Calculated properties

C8H9BrOS (P-1) / r2SCAN with spin–orbit coupling / valence-band spin splitting Δv: 0.00 meV / valence-band linear Rashba/Dresselhaus spin-splitting coefficient: 0.00 eV Å / spin-orbit-induced spin splitting in the conduction band: 0.00 meV / CB spin-splitting coefficient α: 0.00 eV Å
Zn3Al2 (Fddd) / r²SCAN / enthalpy of formation: 0.07 eV atom⁻¹
TlCoScCl6 (C2) / HSE / maximum absolute local magnetic moment on Co (atomic-sphere integration): 2.69 Bohr magnetons
BiAuCl6 (P-1) / r2SCAN+rVV10 shifted to the HSE06 gap / direct-transition absorption onset at α = 1 × 10⁴ cm⁻¹: 2.90 eV / calculated absorption onset energy minus bandgap: 0.16 eV / direct-transition absorption onset at α = 10 × 10⁴ cm⁻¹: 3.26 eV / absorption coefficient at 589 nm from direct transitions: 0.00 per μm / ideal solar cell efficiency for a 0.5 μm thick absorber with direct absorption only: 6.1 %